Task: estimate the PBEsol result for MoWTaP₃ (space group Cm).
Answer: heat of formation -0.75 eV per atom

Task: estimate the HSE06 result for ZnAuAgSiSe₄ (space group I4̄).
Answer: heat of formation -0.40 eV per atom

Q: What does PBEsol give for SnIr₃Ti₃Li₃Si₂ (space group Imm2)?
A: The heat of formation is -0.81 eV per atom.

Task: estimate the PET-OMAD-S+D3(BJ) (machine-learned potential) result for SiSeS (space group I2₁2₁2₁) (remark: doubtful: it relaxed to a cell whose proportions differ from the given one's by over 8%).
Answer: heat of formation -0.57 eV per atom